Computed values

Within r2SCAN meta-GGA, yttrium tantalum ruthenium silicide (Y₂TaRuSi₂) [P4̄m2] is found to have an electrons per atom (filled shells, Y 4d) of 2.1, a band centre from the Fermi level (filled shells, Y 4d) of -2.06 eV, an electrons per atom (filled shells, Ta 5d) of 3.9, a band centre from the Fermi level (filled shells, Ta 5d) of -2.73 eV, an electrons per atom (filled shells, Ru 4d) of 7.3 and a band centre from the Fermi level (filled shells, Ru 4d) of -2.68 eV. Ag₃TeF₇ [Cmc2₁] was studied in r2SCAN meta-GGA, where its electrons per atom (filled shells, Ag 4d) equals 9.9, its band centre from the valence band top (filled shells, Ag 4d) equals -1.21 eV, its electrons per atom (filled shells, Te 5s) equals 1.6, its band centre from the valence band top (filled shells, Te 5s) equals -9.14 eV, its electrons per atom (filled shells, Te 5p) equals 1.5 and its band centre from the valence band top (filled shells, Te 5p) equals -6.36 eV. Within r2SCAN meta-GGA, ordered W₀.₅Mo₀.₅Ge₂ [P4/mmm] is found to have an electrons per atom (filled shells, W 5d) of 5.3, a band centre from the Fermi level (filled shells, W 5d) of -2.88 eV, an electrons per atom (filled shells, Mo 4d) of 5.6, a band centre from the Fermi level (filled shells, Mo 4d) of -2.69 eV, an electrons per atom (filled shells, Ge 4s) of 1.3 and a band centre from the Fermi level (filled shells, Ge 4s) of -9.13 eV. Within r2SCAN+rVV10, rubidium aluminum phosphide (Rb₆AlP₃) [P2₁/m] is found to have an electrons per atom (filled shells, Rb 4p) of 6.0, a band centre from the valence band top (filled shells, Rb 4p) of -12.40 eV, an electrons per atom (filled shells, Al 3p) of 2.0, an electrons per atom (filled shells, P 3p) of 4.6 and a band centre from the valence band top (filled shells, P 3p) of -1.08 eV. Within r2SCAN meta-GGA, KC₃O₄N₅ [P2₁/c] is found to have an electrons per atom (filled shells, N 2p) of 2.6 and a band centre from the valence band top (filled shells, N 2p) of -5.15 eV. lithium cobalt gallium oxide (Li₃Co₂GaO₆) [P3̄m1] was studied in r2SCAN+U, where its electrons per atom (filled shells, O 2p) equals 5.1 and its band centre from the valence band top (filled shells, O 2p) equals -3.13 eV. SrBiO(AsO₄) [P1̄] was studied in r2SCAN meta-GGA, where its electrons per atom (filled shells, Bi 6s) equals 1.7, its band centre from the valence band top (filled shells, Bi 6s) equals -7.88 eV, its electrons per atom (filled shells, Bi 6p) equals 1.4, its band centre from the valence band top (filled shells, Bi 6p) equals -3.23 eV, its electrons per atom (filled shells, As 4s) equals 0.5 and its band centre from the valence band top (filled shells, As 4s) equals -8.34 eV. Within r2SCAN+rVV10, cesium lanthanum dysprosium telluride (Cs₃La₂DyTe₆) [C2/m] is found to have an electrons per atom (filled shells, Te 5s) of 1.7, a band centre from the valence band top (filled shells, Te 5s) of -9.84 eV, an electrons per atom (filled shells, Te 5p) of 4.8 and a band centre from the valence band top (filled shells, Te 5p) of -1.30 eV. Within r2SCAN+rVV10, C₆H₆ClN₃O₂ [Pc] is found to have an electrons per atom (filled shells, N 2p) of 3.8, a band centre from the valence band top (filled shells, N 2p) of -4.27 eV, an electrons per atom (filled shells, Cl 3p) of 5.0 and a band centre from the valence band top (filled shells, Cl 3p) of -2.82 eV. Zr₅As₃S [P6₃/mcm] was studied in r2SCAN meta-GGA, where its electrons per atom (filled shells, S 3p) equals 4.4 and its band centre from the Fermi level (filled shells, S 3p) equals -5.87 eV. ordered Hf₂.₅Zr₁.₅N [Ibam] was studied in r2SCAN meta-GGA, where its electrons per atom (filled shells, Hf 5d) equals 2.9, its band centre from the Fermi level (filled shells, Hf 5d) equals -1.65 eV, its electrons per atom (filled shells, Zr 4d) equals 2.9, its band centre from the Fermi level (filled shells, Zr 4d) equals -1.81 eV, its electrons per atom (filled shells, N 2p) equals 4.1 and its band centre from the Fermi level (filled shells, N 2p) equals -5.01 eV. the La-Cu-Ag compound La₈CuAg₂ [C2/m] was studied in r2SCAN meta-GGA, where its electrons per atom (filled shells, La 5d) equals 2.3, its band centre from the Fermi level (filled shells, La 5d) equals -1.18 eV, its electrons per atom (filled shells, La 4f) equals 0.1, its band centre from the Fermi level (filled shells, La 4f) equals -0.91 eV, its electrons per atom (filled shells, Cu 3d) equals 9.7 and its band centre from the Fermi level (filled shells, Cu 3d) equals -3.09 eV. Within r2SCAN+rVV10, TcIBr3 [Cc] is found to have an electrons per atom (filled shells, Tc 4d) of 5.5, a band centre from the valence band top (filled shells, Tc 4d) of -2.89 eV, an electrons per atom (filled shells, I 5p) of 5.1, a band centre from the valence band top (filled shells, I 5p) of -1.50 eV, an electrons per atom (filled shells, Br 4p) of 5.2 and a band centre from the valence band top (filled shells, Br 4p) of -2.70 eV. NiVSbO₆ [P3̄1c] was studied in r2SCAN+U, where its electrons per atom (filled shells, Sb 5p) equals 1.0, its band centre from the valence band top (filled shells, Sb 5p) equals -4.90 eV, its electrons per atom (filled shells, O 2p) equals 4.9 and its band centre from the valence band top (filled shells, O 2p) equals -2.76 eV. Within r2SCAN meta-GGA, Ca₆AsP₂N [P2₁/c] is found to have an electrons per atom (filled shells, As 4s) of 1.8, a band centre from the valence band top (filled shells, As 4s) of -9.18 eV, an electrons per atom (filled shells, As 4p) of 5.0, a band centre from the valence band top (filled shells, As 4p) of -0.94 eV, an electrons per atom (filled shells, P 3p) of 4.9 and a band centre from the valence band top (filled shells, P 3p) of -1.25 eV. Within r2SCAN+rVV10, Sr2HfCl8 [C2/m] is found to have an electrons per atom (filled shells, Hf 5d) of 2.4, an electrons per atom (filled shells, Cl 3p) of 5.6 and a band centre from the valence band top (filled shells, Cl 3p) of -1.42 eV. Within r2SCAN+U, bismuth chromium oxide (BiCrO₃) [R3c] is found to have an electrons per atom (filled shells, Bi 6s) of 1.8, a band centre from the valence band top (filled shells, Bi 6s) of -8.83 eV, an electrons per atom (filled shells, Bi 6p) of 1.3, a band centre from the valence band top (filled shells, Bi 6p) of -4.23 eV, an electrons per atom (filled shells, Cr 3d) of 4.1 and a band centre from the valence band top (filled shells, Cr 3d) of -2.36 eV. Within r2SCAN meta-GGA, Ca5Al2Ge2N8 [Pbcn] is found to have an electrons per atom (filled shells, Al 3p) of 1.0, a band centre from the valence band top (filled shells, Al 3p) of -3.15 eV, an electrons per atom (filled shells, Ge 4s) of 1.0, a band centre from the valence band top (filled shells, Ge 4s) of -10.67 eV, an electrons per atom (filled shells, Ge 4p) of 1.2 and a band centre from the valence band top (filled shells, Ge 4p) of -4.08 eV. uranium copper germanide (UCuGe) [P6̄m2] was studied in r2SCAN meta-GGA, where its electrons per atom (filled shells, Ge 4s) equals 1.3, its band centre from the Fermi level (filled shells, Ge 4s) equals -8.77 eV, its electrons per atom (filled shells, Ge 4p) equals 3.1 and its band centre from the Fermi level (filled shells, Ge 4p) equals -2.58 eV. Within r2SCAN meta-GGA, LaTiF7 [P21/c] is found to have an electrons per atom (filled shells, F 2p) of 5.5 and a band centre from the valence band top (filled shells, F 2p) of -1.41 eV. Hg₄CdAs₂I₄ [P2₁] was studied in r2SCAN+rVV10, where its electrons per atom (filled shells, Hg 5d) equals 9.9, its band centre from the valence band top (filled shells, Hg 5d) equals -6.21 eV, its electrons per atom (filled shells, Cd 4d) equals 10, its band centre from the valence band top (filled shells, Cd 4d) equals -7.71 eV, its electrons per atom (filled shells, As 4s) equals 1.8 and its band centre from the valence band top (filled shells, As 4s) equals -10.66 eV. Within r2SCAN+rVV10, calcium yttrium arsenide (CaY₃As₄) [P2/c] is found to have an electrons per atom (filled shells, Y 4d) of 1.9, an electrons per atom (filled shells, As 4s) of 1.6, a band centre from the Fermi level (filled shells, As 4s) of -9.58 eV, an electrons per atom (filled shells, As 4p) of 4.1 and a band centre from the Fermi level (filled shells, As 4p) of -1.44 eV. CsCmTe₂ [R3̄m] was studied in r2SCAN+rVV10, where its electrons per atom (filled shells, Cs 5p) equals 6.0, its band centre from the valence band top (filled shells, Cs 5p) equals -8.61 eV, its electrons per atom (filled shells, Cm 6d) equals 1.9, its electrons per atom (filled shells, Cm 5f) equals 7.1, its band centre from the valence band top (filled shells, Cm 5f) equals -3.11 eV and its electrons per atom (filled shells, Te 5s) equals 1.7. Within r2SCAN meta-GGA, Ta4GaC2As [P-6m2] is found to have an electrons per atom (filled shells, Ta 5d) of 3.9, a band centre from the Fermi level (filled shells, Ta 5d) of -3.90 eV, an electrons per atom (filled shells, Ga 4s) of 1.2, a band centre from the Fermi level (filled shells, Ga 4s) of -6.85 eV, an electrons per atom (filled shells, Ga 4p) of 2.2 and a band centre from the Fermi level (filled shells, Ga 4p) of -3.25 eV.